DFT results

According to PET-OMat-S (machine-learned potential), intermetallic LaFe2Ga [P6_3/mmc, No. 194] has a formation energy from the elements of -0.19 eV/atom.

According to SCAN+rVV10, K2NaGeOF5 [I4mm, No. 107] (remark: doubtful: it includes the strain energy of another functional's geometry) has a formation energy from the elements of -2.81 eV/atom.

According to OFR2, the vanadium tungsten germanide VW4Ge3 [I4/mcm, No. 140] (remark: doubtful: it includes the strain energy of another functional's geometry) has a formation energy from the elements of 0.05 eV/atom.

According to DFT-LDA, intermetallic TiTaCo4Ag2 [P-4m2, No. 115] has a formation energy from the elements of 0.00 eV/atom.

According to PET-OMAD-S (machine-learned potential), In7P6Sb [Cm, No. 8] has a formation energy from the elements of -0.17 eV/atom.

At the hybrid DFT (HSE06) level, intermetallic Ba2Pt3AuSn4 [P-4m2, No. 115] shows a formation energy from the elements of -0.83 eV/atom.

According to DFT (PBEsol), MoPO5 [C2/c] has a formation energy from the elements of -2.14 eV/atom.

According to DFT (PBEsol), GaIn3N3As [P3m1, No. 156] has a formation energy from the elements of 0.03 eV/atom.

At the r2SCAN+rVV10 level, intermetallic Fe3Cu [P6_3/mmc, No. 194] (remark: doubtful) shows a formation energy from the elements of 0.17 eV/atom.

According to PET-MAD-S 1.6 (machine-learned potential), intermetallic Pd2InSn [Pmmm, No. 47] has a formation energy from the elements of -0.33 eV/atom.

At the mBEEF level, the sodium aluminum scandium telluride Na2AlScTe4 [P2/m, No. 10] shows a formation energy from the elements of -1.01 eV/atom.

According to r2SCAN+rVV10, intermetallic RhNiCu3Al5 [P4mm, No. 99] has a formation energy from the elements of -0.50 eV/atom.

According to PET-MAD-S 1.6 (machine-learned potential), ordered Zn2PCl0.5I0.5 [R-3m, No. 166] has a formation energy from the elements of -0.34 eV/atom.

At the DFT (PBEsol) level, Mn8Sn [I4/mmm] shows a formation energy from the elements of 0.04 eV/atom.

At the BLYP level, Mg4Au3Ga [R-3m] shows a formation energy from the elements of -0.57 eV/atom.

At the DFT (r2SCAN) level, the calcium yttrium selenide CaYSe2 [Fd-3m, No. 227] shows a formation energy from the elements of -2.16 eV/atom.